DFT results

| Crystal | System | Theory | Remark | Core-level Ir 4f7/2 binding energy (from the Fermi level, calibrated to one measured line) [eV] | Core-level Ir 4f7/2 binding-energy shift (relative to the substrate's own line) [eV] |
|---|---|---|---|---|---|
| Ir(111)-(2×2) with 0.25 ML of O in fcc sites | surface Ir atom (bonded to O and 9 Ir, and to C of the adsorbate; 1.0 Å below the adsorbate-free surface's top heavy atom; one of 2 alike) beside intact adsorbed dicobalt hexacarbonyl tert-butylacetylene, surface coverage 0.98 nm⁻² | RPBE ΔSCF on r2SCAN+rVV10 geometries | its lab check passed, but had no case like this; at best metastable, as a reacted form is lower | 60.91 | 0.10 |